## Si(001)-(2×1) slab with the remaining surface sites passivated by hydrogen, band of the twist of SiH2 bonded to Ge and Si (mixed with the rock of SiH3 bonded to Si; wag of SiH2 bonded to Ge and Si; one mode per cell) at the reacting site after the step Si2H6(g) → Si2H5* + H* (at the two atoms of one dimer (bare Si and bare Ge)), 2.4 nm² cell
rev-vdW-DF2 results
remark: not checked against measurements; the product may have lower forms
IR intensity per cell with the field normal to the surface: 4.9 km/mol

## gaseous WOI, 10 Pa in 100 Pa of N2
unimolecular rate theory on ωB97M-V//PBE0-D3(BJ) results
remark: this method missed its lab check on main-group rates; spin-orbit coupling is treated only roughly; a ground state's spin is unsure
log10(k<sub>max</sub> / s⁻¹) for total one-step unimolecular decomposition at 100 °C, with k<sub>max</sub> an upper bound: -29.9
log10(k<sub>max</sub> / s⁻¹) for total one-step unimolecular decomposition at 200 °C, with k<sub>max</sub> an upper bound: -21.6
log10(k<sub>max</sub> / s⁻¹) for total one-step unimolecular decomposition at 300 °C, with k<sub>max</sub> an upper bound: -16.3
log10(k<sub>max</sub> / s⁻¹) for total one-step unimolecular decomposition at 400 °C, with k<sub>max</sub> an upper bound: -12.6

## monoclinic P21/c ZrO<sub>2</sub> co-doped with Zn (3.12%) and W (3.12%) on the cation sublattice, stress-free, one quasi-random Zr30ZnWO64 cell
HSE06 results
remark: not checked against measurements
smallest pseudocubic lattice constant: 5.142 angstrom
intermediate edge length of the pseudocubic cell: 5.183 angstrom
maximum pseudocubic lattice parameter: 5.322 angstrom

## added boron atom in amorphous Ta<sub>2</sub>N, in one cell, at the highest saddle of the easiest endless path, with nearby atoms N 1.55, Ta 2.19, Ta 2.20, Ta 2.31, Ta 2.33, Ta 2.34, Ta 2.77 Å away, without zero-point energy
r²SCAN results
remark: not checked against measurements; an unconverged hop may be higher; for H in metallic glasses such barriers are mostly above the measured ones; a learned potential made the glass
activation energy of permeation (per atom, from α-rhombohedral B): 1.67 eV
diffusion activation energy E<sub>D</sub>: 2.78 eV

## bare TiN(100), reaction Ru(EtCp)(dmpd) → Ru(EtCp)* + dmpd* (Ru(EtCp)(dmpd) = (2,4-dimethylpentadienyl)(ethylcyclopentadienyl)ruthenium) at a full inhibitor layer of acetylacetone (enol) (bound by Hacac → C5H7O2* + ½ H2; 3.4 per nm²), less one molecule per cell,, 1.78 nm² cell
rev-vdW-DF2//r2SCAN+rVV10 results
remark: not checked against measurements; from a constrained structure, not a true saddle
transition-state energy referenced to the reactants at infinite separation: 4.89 eV
E<sub>TS</sub>(inhibited) − E<sub>TS</sub>(uninhibited), each at its best site: 4.51 eV

## amorphous In-Ga-Zn oxide (In:Ga:Zn = 1:2:1), In atom (bonded to 6 O at 2.11 to 2.27 Å), defect-free, quenched sample 1
r2SCAN with semicore states results
remark: such values missed their lab check, which had only other elements; a learned potential made the glass; the sign means little, as η is near 1
¹¹⁵In nuclear quadrupole coupling constant (C_Q): 167 MHz

## reaction CrF<sub>5</sub>(g) + e⁻ → CrF<sub>4</sub>(g) + F⁻(g)
r2SCAN-D4//ωB97X-D3(BJ) results
remark: not checked against measurements
thermodynamic threshold (T = 0 K): -1.27 eV

## elementary step CH<sub>3</sub>C(O)<sub>2</sub>CC(CH)O* + * → CH<sub>3</sub>C(O)O* + CHC(C)O* on Ru(10-15)
r2SCAN+rVV10//rev-vdW-DF2 results
remark: not checked against measurements
reaction energy with each species adsorbed separately: -1.06 eV

## parallel-stacked bilayer WSi<sub>2</sub>N<sub>4</sub> (AbBcBbA BcCaCcB), sites lettered from the bottom, anions in capitals, in an applied vertical field D/ε0, positive upward, atoms held fixed, steps are vacuum above minus below, without the applied field's own drop
LDA results
remark: not checked against measurements
potential step at an applied field of -2 V/nm: -2950.4 mV
potential step at an applied field of -1 V/nm: -1405.9 mV
potential step at an applied field of -0.4 V/nm: -479.1 mV
potential step at an applied field of 0 V/nm: 138.9 mV
potential step at an applied field of 0.4 V/nm: 756.8 mV
potential step at an applied field of 1 V/nm: 1683.8 mV

## Y in place of Hf paired with a vacancy of O at the 180° domain wall on (100) in polar orthorhombic (Pca21) HfO2, with the tetragonal pattern kept and the polar layers in register, charge +1, defect at (0.5, 0, 0.5) and (0.25, -0.25, 0.25) of the non-polar parent's cell, 3-fold O site, one defect per 51 Å² of wall
r2SCAN+rVV10 results
remark: not checked against measurements; uncorrected for its images' field, which can attract the wall
absolute energy difference between the two domains: 0.271 eV

## amorphous SiO2 with 4.1 OH per nm², reaction toluidine → C7H8N* + H* (by N-H scission, opening one of the surface's Si-O bonds; toluidine = p-toluidine), 1.45 nm² cell
ωB97M-V//r2SCAN+rVV10 results
remark: r2SCAN+rVV10 missed its lab check on barriers; one patch of a glass that a learned potential made; the slab has a lower form
activation energy from the adsorbed state: 1.53 eV
transition-state energy referenced to the reactants at infinite separation: 0.34 eV

## a 5-layer stack of WSe2 in AbA BaB AbA BaB AbA stacking, sites lettered from the bottom, anions in capitals
optB86b-vdW results
remark: not checked against measurements
in-plane lattice parameter a constrained to the monolayer value: 3.297 angstrom
interlayer E<sub>bind</sub> (per interface): 25.43 meV Å⁻²
potential step (top vacuum minus bottom vacuum): 0.0 mV
2D electric polarization along the upward surface normal: 0.000 pC/m

## amorphous In-Ga-Zn oxide (In:Ga:Zn = 10:1:1), In atom (bonded to 6 O at 2.02 to 2.49 Å), defect-free, quenched sample 1
LAK on r2SCAN geometries results
remark: such values missed their lab check, which had only other elements; a learned potential made the glass
¹¹⁵In nuclear quadrupole coupling constant (C_Q): -350 MHz

## CCH<sub>2</sub>CH<sub>2</sub>CCCH<sub>2</sub>CHC adsorbed on the Ir (211) facet
rev-vdW-DF2 results
remark: this method missed its lab check
formation energy relative to CH<sub>4</sub>(g) and H<sub>2</sub>(g): 6.05 eV

## hydroxylated α-Al<sub>2</sub>O<sub>3</sub>(0001) slab bearing 15.3 bridging OH per square nanometer of surface, band of the bend of OH bonded to two Al (the highest in wavenumber of 3 such; 5 modes per cell) at the reacting site before the step O-H* + MoF6 → O-MoF5* + HF, 1.4 nm² cell
r2SCAN+rVV10 results
remark: such values missed their lab check in r2SCAN+rVV10
intensity-weighted band centre (harmonic): 941 cm⁻¹
harmonic frequency of the deuterated isotopologue (D replacing H): 707 cm⁻¹

## tetragonal CuAl<sub>2</sub> in I4/mcm, tetragonal, site-exchange disorder, long-range order parameter 0.74, where 1 is ordered and 0 random
GGA-PBEsol results
RMS atomic displacement from lattice sites: 0.22 angstrom
largest principal strain against the perfect crystal at equal volume (in any cell, uncertain by up to 2 points): 1.3 %

## the reaction NH3* → NH2* + H* on Ni/Si-terminated NiSi(111)
RPBE//rev-vdW-DF2 results
forward activation barrier from the adsorbed reactant: 0.77 eV
TS energy vs. gas-phase reactant: 0.04 eV

## pristine (-111) facet of m-HfO<sub>2</sub>, F atom (bonded to S; one of 5 alike) of intact adsorbed SF6, coverage 0.76 per nm²
PBEsol ΔSCF on r2SCAN+rVV10 geometries results
remark: its lab check passed, but had no case like this; less sure, as electrons probably drifted into a level that the hole pulls down
binding energy E<sub>b</sub> of the fluorine 1s level with respect to the vacuum level of the surface without adsorbates (calibrated to one measured line): 694.32 eV

## cubic Pt in Fm-3m, cubic, isolated [100] wire in vacuum, 1.01 nm in diameter,, 21 atoms per repeat
PBEsol + non-self-consistent spin-orbit coupling results
N(E<sub>F</sub>): 1.27 states/(eV atom)

## initially bare Ge(100), with buckled dimers (p(2×2)), after adsorbing 6.3 Cl per nm², 1.28 nm² cell
r2SCAN+rVV10 results
remark: this method missed its lab check on level shifts
slab VBM vs. vacuum: -6.40 eV
conduction band minimum of the slab relative to vacuum: -5.08 eV

## hydrogenated amorphous carbon (a-C:H) with 36% H (modelled as C96H54), one NO molecule, at one cell's bottleneck, in a ring of 21 C atoms, centred 1.29 Å from the nearest atom of the undisturbed glass, closest contact O to H 2.07 Å, at the transition state
r2SCAN+rVV10 results
remark: the glass is a bond-switching model; the search can miss sites where the gas takes an electron or reacts
guest harm. vib. freq. (highest, glass fixed): 1800 cm⁻¹
2nd highest harmonic frequency of the guest (host atoms fixed): 320 cm⁻¹
3rd highest guest harmonic frequency in the frozen-host approximation: 230 cm⁻¹
4th highest harmonic normal-mode frequency of the gas species with the glass network fixed: 160 cm⁻¹
5th highest harmonic normal-mode frequency of the gas species with the glass network fixed: 110 cm⁻¹

## reaction Si2* → 2 Si* on Si-terminated Mo3Si(110)
harmonic transition-state theory on RPBE//rev-vdW-DF2 results
log10 of the forward rate constant in s⁻¹ at 200 °C: 8.0
log10 of the forward rate constant in s⁻¹ at 300 °C: 8.8
log10 of the forward rate constant in s⁻¹ at 400 °C: 9.4
300 °C reverse rate constant per site at unit coverages, log10(k/s⁻¹): 9.1

## the reaction BH2Cl* → BHCl* + H* on Ni(111)
harmonic transition-state theory on r2SCAN+rVV10//rev-vdW-DF2 results
remark: the same calculation in rev-vdW-DF2 missed its lab check on barriers
log10 of the forward rate constant in s⁻¹ at 200 °C: 10.9
log10 of the forward rate constant in s⁻¹ at 300 °C: 11.4
log10 of the forward rate constant in s⁻¹ at 400 °C: 11.8
300 °C reverse rate constant per site at unit coverages, log10(k/s⁻¹): 10.2
log₁₀ of the surface reaction probability per collision from the gas phase at 300 °C: 0.0

## amorphous phase of In-Ga-Zn-O with 3:1:2 cation stoichiometry, O atom (bonded to 2 In and 2 Zn; to 3 In and 1 Zn without the defect; 3.67 Å from the defect) at interstitial H (charge +1; as a hydroxyl; nearest metals Zn at 2.4 Å, In at 2.5 Å, Ga at 2.6 Å, Ga at 2.9 Å and In at 2.9 Å)
LAK on r2SCAN geometries results
remark: such values missed their lab check; a learned potential made the glass; includes a lasting rearrangement of the glass
NQCC C_Q for ¹⁷O: -2.34 MHz

## gas-phase reaction CrO<sub>2</sub>Cl<sub>2</sub> + HCOOH → CrO<sub>2</sub>(HCOO)Cl + HCl
CCSD(T)//ωB97X-D3(BJ) results
remark: the same calculation in ωB97M-V missed its lab check on activation energies; its basis overbinds saddles with such heavy atoms, so the barrier is probably too low
ΔH‡(298 K) relative to separated reactants on the singlet surface: 50.5 kJ/mol

## one hafnium atom incorporated on the aluminum sublattice in the outermost plane of the aluminum-terminated (100) face of RuAl
r2SCAN+rVV10 on rescaled rev-vdW-DF2 geometries results
remark: the same calculation in rev-vdW-DF2 missed its lab check on pure metals
E<sub>f</sub>(Hf_Al) with respect to solid Hf and Al: -0.04 eV
seg. energy (ref. like site at depth 5.8 Å, negative favors this site): 0.43 eV

## amorphous phase of In-Ga-Zn-O with 4:1:1 cation stoichiometry, Zn atom (bonded to 4 O; 2.68 Å from the defect) at interstitial H (charge -1; as a hydroxyl; nearest metals Ga at 2.5 Å, Zn at 2.7 Å, In at 2.7 Å, Zn at 3.1 Å and In at 3.2 Å)
LAK on r2SCAN geometries results
remark: such values missed their lab check; a learned potential made the glass; it may ionize in a larger cell; metals trap two of the electrons, and in HSE06 such forms are almost never as stable as charge +1
C_Q (e²qQ/h) of ⁶⁷Zn: -29.1 MHz

## (100) HfF<sub>4</sub> surface, ligand transfer F* + B(CH3)3 → CH3* + BF(CH3)2, which hands CH3 to a top Hf atom (originally bonded to 6 F), 1.52 nm² cell
ωB97M-V//r2SCAN+rVV10 results
remark: r2SCAN+rVV10 missed its lab check on barriers
activation barrier relative to the adsorbed state: 0.43 eV
energy of the TS referenced to the separated reactants: 0.03 eV
reverse barrier from the adsorbed products: 0.23 eV
maximum energy climb along the path through desorption, from any state to a later one: 1.05 eV

## hexagonal ZrReSi in P-62m, hexagonal, r2SCAN structure
HSE06 + Boltzmann transport with a constant mean free path results
remark: not checked against measurements
three-axis average of the transverse orbital MR at a field-mean free path product of 100 T nm: 0.94 %
three-axis average of the transverse orbital MR at a field-mean free path product of 1000 T nm: 29 %
longitudinal orbital MR (three-axis average, field × mean free path = 100 T nm): 0.56 %
longitudinal orbital MR (three-axis average, field × mean free path = 1000 T nm): 9.4 %

## bare tungsten(110), reaction Mo(cht)(CO)3 → Mo(cht)(CO)2* + CO* (Mo(cht)(CO)3 = tricarbonyl(cycloheptatriene)molybdenum) at a full inhibitor layer of trimethoxy(propyl)silane (bound by Si(nPr)(OMe)3 → SiC5H13O2* + CH2O* + ½ H2; 2.0 per nm²), 1.48 nm² cell
optB88-vdW//r2SCAN+rVV10 results
remark: not checked against measurements; from a constrained structure, not a true saddle; the inhibitors move aside, over an unknown barrier
transition-state energy referenced to the reactants at infinite separation: 0.37 eV
activation energy from the adsorbed state: 1.44 eV
E<sub>TS</sub>(inhibited) − E<sub>TS</sub>(uninhibited), each at its best site: 5.18 eV

## free-standing (010) slab of monoclinic (P21/c) Hf<sub>0.5</sub>Zr<sub>0.5</sub>O<sub>2</sub> with 6 cation layers, Hf and Zr in alternate planes, with 2 × (O added as a peroxide) on each face per 27 Å² cell
r2SCAN+rVV10 results
remark: not checked against measurements
average bond length in cation layer 1 from the surface (averaged over both surfaces): 2.175 angstrom
average bond length in cation layer 2 from the surface (averaged over both surfaces): 2.143 angstrom
average bond length in cation layer 3 from the surface (averaged over both surfaces): 2.128 angstrom

## MFM capacitor at V = 0 (film: Pca21 Hf<sub>0.5</sub>Zr<sub>0.5</sub>O<sub>2</sub> (001), both electrodes: W (110)), 8 cation planes thick, ordered alloy, bcc W strained to fit the film, abrupt single-domain model, polarization counted from cubic fluorite, with 1/2 O removed and 1/2 F added for each outermost cation at its top interface, polarized away from the top interface
LDA on r2SCAN+rVV10 geometries results
remark: not checked against measurements
internal electric field along the film normal (positive along the polarization): 2.6 MV/cm